DFT results

Formula & Space group & System & Method & Remark & Result \\
\hline
TaW$_{3}$Mo$_{4}$ & Pmmm & biaxially strained by +1.5% in the (100) plane & OFR2 & - & near-Fermi-level density of states (DOS, window half-width ≈ 0.2 eV) 0.540 states/eV per atom \\
CuAuSn & R-3m & - & PET-MAD-S 1.6 (machine-learned potential) & without LO-TO splitting & highest phonon wavenumber at q = 0 (without LO–TO splitting) 192 1/cm \\
MnBeGeSiAs$_{4}$ & I$\bar{4}$ & - & r²SCAN & without LO-TO splitting & highest phonon wavenumber at q = 0 (without LO–TO splitting) 480 1/cm \\
In$_{6}$As$_{5}$N & P31m & biaxially strained by +1% in the (10$\bar{1}$0) plane & BEEF-vdW & - & energy relative to the unstrained structure 1.539 meV per atom; mean biaxial stress (tension positive) 0.961 GPa \\